Computed values

formula & symmetry & system & functional & remark & loss of lattice thermal conductivity (LTC) at 300 K [%] & Δ(1/κ) at 300 K [m K/kW] \\
\hline
alpha-Ga2O3 & R-3c & Fe on Ga's site, charge +2, 3 unpaired electrons, no free-carrier scattering, 1e20 defects/cm³, averaged over directions & HSE06 (partly with r2SCAN force constants) + T-matrix and Boltzmann transport & the same calculation in r2SCAN missed its lab check on dopants that give free carriers; the defect's scattering is probably a little low; leaves out scattering by the defect's spin or reorientation & 9.4 & 7.0 \\